crystal; theory; remark; largest atomic moment [μB]; magnetisation [T]; size of the spin polarisation at Fermi level [%]; lead of parallel spins over the best other order [meV per magnetic atom]
double perovskite LiSm2IrO6; PBE; 4f moments left out; 0.75; 0.00; 0.0; -2